DFT results

crystal  symmetry  case  functional  average nearest-neighbor distance [angstrom]  distance from tungsten to the closest atom in its first coordination shell [angstrom]  distance from W to its farthest first-shell neighbor [angstrom]
WPtNi2Al4  #160  +2.25% uniaxial strain along [11-20], other dimensions held  DFT (r2SCAN)  2.522  2.597  3.064